Computed values

Crystal  Symmetry  Case  Functional  Remark  Result
monoclinic HfO₂  P2₁/c, monoclinic  pair made of a substitutional carbon impurity at the oxygen site and a substitutional carbon impurity at the oxygen site, defect charge +2, O site with CN = 3, C1 point symmetry  HSE06 at r²SCAN's lattice  -  carbon–carbon bond distance in the defect centre 1.242 Å
ε-TaN(10-11) surface reaction Ta(CH₃)(NH)Cl₂(ad) + H(ad) → Ta(NH)Cl₂(ad) + CH₄(ad) (N termination)  -  -  harmonic transition-state theory on optB88-vdW//rev-vdW-DF2  the same calculation in rev-vdW-DF2 missed its lab check on barriers; the barrier may be far too high, as the path may not begin at the reactant's lowest pose  log10 k_fwd (s⁻¹ per site, unit coverages) at 200 °C -3.5; log10 k_fwd (s⁻¹ per site, unit coverages) at 300 °C -0.6; log10 k_fwd (s⁻¹ per site, unit coverages) at 400 °C 1.4; log10 of the reverse rate constant in s⁻¹ at 300 °C, per site at unit coverages 1.0
clean Mo(110)  -  surface Mo atom (bonded to 10 Mo, and to Si of the adsorbate; 0.1 Å above the adsorbate-free surface's top heavy atom) beside the adsorbed product of the step SiH3(NiPr2) → SiH3* + NiPr2*, at a coverage of 0.89/nm²  r²SCAN on r²SCAN+rVV10 geometries  the product may have lower forms  ground-state Bader charge of Mo 0.09 e; Mo Bader charge (core-hole state, incl. hole charge) -0.39 e
Mg/Ti co-substituted wurtzite AlN with cation-site fractions of 16.7% Mg and 16.7% Ti  -  σ = 0, single SQS configuration, Al₃₂Mg₈Ti₈N₄₈  HSE  the same calculation in r2SCAN+rVV10 missed its lab check  kt² 11.5 %
amorphous In-Ga-Zn-O (In:Ga:Zn = 3:1:1)  -  O atom (bonded to 3 In; 2.94 Å from the defect) at interstitial H (charge +1; as a hydroxyl; nearest metals In at 2.6 Å, In at 2.6 Å, In at 3.0 Å, Ga at 3.2 Å and In at 3.8 Å)  r²SCAN  such values missed their lab check; a learned potential made the glass  oxygen-17 quadrupolar coupling C_Q 4.88 MHz; asymmetry η_Q of the quadrupole coupling tensor 0.28
Ru ad-cluster of 5 atoms on Ta(110)  -  most stable horizontal arrangement  r²SCAN+rVV10  -  closest Ru···Ru contact within the cluster 2.74 Å; shortest distance to a surface Ta atom 2.41 Å; net atomic charge summed over the cluster, Bader method -4.01 e; m_s of the cluster (Hirshfeld, net) 1.4 μ_B; cluster–support adhesion energy, E_adh (gas-phase cluster fixed in the adsorbed geometry as reference, positive for binding) 27.40 eV
cleavage of hydrogen from surface-bound CH₃NH, with CH₂NH and H both staying adsorbed, on C54-TiSi₂(111) terminated by silicon  -  -  rev-vdW-DF2  not checked against measurements  ΔE_r (each adsorbed species calculated separately) 0.29 eV
Re at the coincidence interface of Cu(111) with β-Si3N4(0001)  -  one solute atom per 0.50 nm², matched at 9:1 surface cells, rotated by 0°, Si3N4 strained by -0.3% and -0.3%  r²SCAN  not checked against measurements; an idealized interface, with no sites tried inside the Si3N4; the conductor would break within itself first; the fracture surfaces are metastable; includes a transfer of charge that parted faces wouldn't have  solute free-surface segregation energy, Si₃N₄ fracture surface vs bulk Cu substitutional site (negative if favourable) 0.06 eV
clean Cu(111)  -  reaction RuO4 → RuO4* (between the inhibitors) at a full inhibitor layer of benzenethiol (bound by PhSH → C6H5S* + ½ H2; 5.4 per nm²), less one molecule per cell,, cell footprint 1.48 nm², gas pressure set to 10 Pa  transition-state theory on optB88-vdW//r²SCAN+rVV10  not checked against measurements; from a constrained structure, not a true saddle; the inhibitors move aside, over an unknown barrier; the top may be a constrained point on the way into the layer; with estimated vibrations  decadic logarithm of the reverse reaction rate constant, k in s⁻¹, at 250 °C -6.0; lg of the reactive collision probability at the surface at 250 °C -5.2
low quartz (SiO₂)  -  pair made of a copper interstitial defect and a substitutional nitrogen impurity at the oxygen site, charge -1, spin 1/2, about C1 symmetry, nucleus: O with 2 Si at 1.60 to 1.65 Å, 3.37 Å from the atom with the most spin  HSE  this charge is never the stable one  ¹⁷O Fermi contact term -15.1 MHz; ¹⁷O anisotropic hfi parameter (A∥ − a)/2 -2.84 MHz; eQV_zz/h at the ¹⁷O nucleus -5.34 MHz; asymmetry of the EFG tensor 0.45; Voronoi spin population of the atom 0.019 electrons; spin-up minus spin-down s occupation in the atom's PAW sphere 0.002 electrons
MgO  Fm-3m, cubic  (1 1 0) face, Mg site 0.09 Å under the highest surface atom, optimized 1×1 slab, 16.3 Å thick, cut between layers with spacing d = 1.48 Å, Mg + O termination at both top and bottom  r²SCAN  -  outward relaxation relative to the bulk-terminated position -0.13 Å; in-plane displacement from the bulk position 0.00 Å; net Bader charge 1.65 e; nearest Mg–O separation 1.995 Å
otherwise H-covered Si(001) with a (2×1) reconstruction  -  reaction H* + Cl* → HCl(g) (recombinative desorption) at neighbouring atoms of two dimers in one row (Si-H and Ge-Cl), 2.36 nm² surface cell  transition-state theory on rev-vdW-DF2//r²SCAN+rVV10  r2SCAN+rVV10 missed its lab check on barriers; a lower path may exist; the saddle may be that of another motion  log k (base 10, s⁻¹), 400 °C -3.3; log k (base 10, s⁻¹), 600 °C 0.8; log k (base 10, s⁻¹), 800 °C 3.4; log k (base 10, s⁻¹), 1000 °C 5.2
C₂H₄ adsorbed on the Al-terminated (001) face of θ-CuAl₂ after preadsorption of 4.1 C₂H₅ species per nm²  -  surface cell area 1.46 nm²  optB88-vdW//rev-vdW-DF2  the same calculation in rev-vdW-DF2 missed its lab check on clean surfaces; the surface itself rearranges  adsorption energy E_ads (negative = bound) -1.17 eV; weakening of adsorption relative to the clean surface (positive if weaker) 0.06 eV
polar orthorhombic (Pca21) ZrO₂ with Si on 6.25% of the cation sites  -  (001) film, -1% biaxial strain, Zr₃₀Si₂O₆₄ SQS cell, homogeneous polarization switching via Pbcm with O crossing the cation planes  r²SCAN+rVV10  -  average anion displacement relative to the cations 0.832 Å; effective charge of an anion over its travel -2.01 e
low-density a-InGaZnO₄ model with ρ = 5.24 g·cm⁻³  -  O atom (bonded to 2 Ga and 1 Zn; 2.86 Å from the defect) at an O vacancy holding two H (charge 0; as two H on metals; the missing O was bonded to 2 In and 1 Ga; nearest metals Ga at 1.8 Å, In at 2.3 Å, In at 2.4 Å, Ga at 3.2 Å and Ga at 3.4 Å)  r²SCAN  not checked against measurements; a learned potential made the glass; with the core hole its sign may differ  ΔE_B(O 1s, initial state) with respect to the pristine-film O average 0.14 eV; initial-state ΔBE(O 1s) vs. the same atom without the defect 0.21 eV
MeSO3H adsorbed on amorphous Si3N4 with 4.3 NH2 and 4.3 NH per nm²  -  coverage 0.86 per nm², reacted: split into CH3SO3 (on Si) and H (on N), 1 O-H bond opened  HSE06-D3//r²SCAN+rVV10  not checked against measurements; one small patch, and a learned potential made the glass; the surface is metastable, as it has a lower form; other products may be lower  E_ads for reactive adsorption from the gas phase (negative if exothermic) -1.93 eV
the reaction CHNH* → CH* + NH* on Si-terminated Mo3Si(110)  -  -  harmonic transition-state theory on r²SCAN+rVV10//rev-vdW-DF2  the same calculation in rev-vdW-DF2 missed its lab check on barriers  log10 of the forward rate constant in s⁻¹ at 200 °C 3.6; log10 of the forward rate constant in s⁻¹ at 300 °C 5.3; log10 of the forward rate constant in s⁻¹ at 400 °C 6.5; log10 of the reverse rate constant in s⁻¹ at 300 °C, per site at unit coverages 1.8
decomposition of surface-bound CHCHCHCCH to surface-bound CHCHCH and CHC on aluminum-terminated RuAl(100)  -  -  r²SCAN+rVV10//rev-vdW-DF2  the same calculation in rev-vdW-DF2 missed its lab check  activation energy from the adsorbed reactant 1.58 eV
Ge(111) with one Cl on each top Ge atom  -  etch step Cl2(g) → Cl (near the surface, with no covalent bond to it) + Cl (on its neighbour Ge), with the surface's Ge-Ge parted (the first reaction of Cl2 near the Ge-Ge back bond of (*Ge)3GeCl), 1.25 nm² surface cell  HSE06-D3(BJ)//r²SCAN+rVV10 with a ωB97M-V cluster correction  not checked against measurements  reactant adsorption energy before reaction (negative means binding) -0.17 eV
zinc-blende AlAs  F-43m, cubic  substitutional hafnium impurity at the aluminum site, defect charge of +1  HSE  -  isotropic on-site force constant of Hf 14.1 eV/Å²
clean W(110)  -  reaction Mo(NMe2)4 → Mo(NMe2)3* + NMe2* (Mo(NMe2)4 = tetrakis(dimethylamido)molybdenum), cell footprint 1.13 nm², gas pressure set to 10 Pa  transition-state theory on r²SCAN+rVV10  this method missed its lab check on sticking probabilities; a higher saddle may lie on the way; a lower, reacted state exists; other bonds change too; the adsorbed molecule has a nearly broken bond  base-10 logarithm of the per-site net rate in s⁻¹ at 150 °C, assuming no competing reactions 4.2; base-10 logarithm of the per-site net rate in s⁻¹ at 250 °C, assuming no competing reactions 4.1; base-10 logarithm of the per-site net rate in s⁻¹ at 350 °C, assuming no competing reactions 4.1; base-10 logarithm of the per-site net rate in s⁻¹ at 450 °C, assuming no competing reactions 4.1
isolated neutral V–Ta atom pair  -  lowest-lying electronic state obtained  scalar-relativistic r²SCAN  -  highest occupied one-electron energy level at an internuclear separation of 0.7 Å -4.77 eV; highest occupied one-electron energy level at an internuclear separation of 0.8 Å -5.86 eV; highest occupied one-electron energy level at an internuclear separation of 0.9 Å -5.23 eV; highest occupied one-electron energy level at an internuclear separation of 1 Å -4.88 eV; highest occupied one-electron energy level at an internuclear separation of 1.1 Å -4.53 eV; highest occupied one-electron energy level at an internuclear separation of 1.2 Å -3.56 eV
NiCl₂ (10-14)  -  ligand transfer Cl* + Si(CH3)3(NMe2) → NMe2* + SiCl(CH3)3, which hands NMe2 to a top Ni atom (originally bonded to 5 Cl), 1.44 nm² surface cell  rev-vdW-DF2//r²SCAN+rVV10  r2SCAN+rVV10 missed its lab check on barriers; its electronic state is in doubt  activation energy from the adsorbed state 1.61 eV; TS energy relative to separated reactants 0.55 eV; reverse barrier from the adsorbed products 0.48 eV
F⁻-mediated splitting of In(OH)F(H₂O)-OIn(OH)₂(H₂O) (In₂O₃ model cluster) at its In–O bond under aqueous conditions  -  with 3 extra explicit water molecules and 1 M etchant, route where the new group first attaches to the metal  ωB97M-V/SMD//B3LYP-D4  this method missed its lab check; rough, as its top isn't a saddle; the metal has fewer neighbors than in many solids, so may react far more easily than its film; the metal may hold too few waters; ωB97M-V's barriers on metals are below measured ones; forms with a further bridge, which can be much lower, were left out  ΔG‡ at 25 °C (maximum rise in G from the reactants or any prior minimum) 38.4 kJ/mol; decadic logarithm of the Eyring–Polanyi rate per bond in s⁻¹ at 25 °C with etchant at 1 mol dm⁻³ 6.1